DFT results

Crystal & Space group & Case & Functional & Remark & Result \\
\hline
orthorhombic Cr$_5$Co & Cmmm & - & r2SCAN meta-GGA & doubtful & magnetic moment per atom 0.53 μ_B/atom \\
rhombohedral Ti$_3$Nb$_4$N$_7$ & R-3m & under 6 GPa & GAM & - & density of states N(E) averaged over approximately E$_F$ ± 0.4 eV 0.460 states/eV per atom \\